Simulation summary

Ni2Bi in Cmcm was studied in r2SCAN+rVV10, where its enthalpy of formation equals 0.09 eV/atom.
Within r2SCAN+rVV10, TaVMn in Imma is found to have a magnetic moment per atom of 0.00 μB/atom.
Y12FeCo4Pb (100) in Immm was studied in r²SCAN, where its surface energy equals 1.06 J m-2.
Within r²SCAN, CsCuGeS4 in P4_2/mnm is found to have an enthalpy of formation of -0.63 eV/atom.
Within r²SCAN, TiWC2 in P63/mmc is found to have an enthalpy of formation of -0.60 eV/atom.
Cu2MnHfS4 in Pm was studied in r2SCAN+rVV10, where its site magnetic moment (max.) equals 4.21 μB, its saturation magnetization equals 0.00 T and its energy advantage of parallel spin alignment over the best alternative arrangement equals -23 meV per magnetic atom.
Ba2FeCrO5 in P63/mmc was studied in r2SCAN+U, where its site magnetic moment (max.) equals 3.60 μB, its saturation magnetization equals 0.00 T and its energy advantage of parallel spin alignment over the best alternative arrangement equals -128 meV per magnetic atom.
KMn3CuAs3 in P4mm was studied in r²SCAN, where its V/N equals 21.1 A^3/atom.
Within r2SCAN+U, Na8ZnMn2O3F8 in P3m1 is found to have a density of 3.40 g/cm3 and a formation energy ΔEcp relative to the most competing phases of 25 meV atom⁻¹.
Sc6MnNi in Pnma was studied in r²SCAN, where its enthalpy of formation equals -0.12 eV/atom.
AuTaSbS5 in P-1 was studied in r2SCAN+rVV10, where its enthalpy of formation equals -0.45 eV/atom.
PuCmFe4 in P-3m1 was studied in r²SCAN, where its enthalpy of formation equals 0.03 eV/atom.
Within r²SCAN, TaCrC in P4/nmm is found to have a magnetic moment per atom of 0.00 μB/atom.
Within r²SCAN, BaFeSn in P-1 is found to have a V/N of 30.4 A^3/atom.
Y6C3N2 in C2/m was studied in r2SCAN+rVV10, where its magnetic moment per atom equals 0.01 μB/atom.
Within r²SCAN, PdTaBO6 in C2/c is found to have a V/N of 9.9 A^3/atom.